{"formula": "Ge3Pb2C3", "sg": "Fmm2", "xc": "GGA-PBEsol", "formation enthalpy [eV per atom]": 1.0}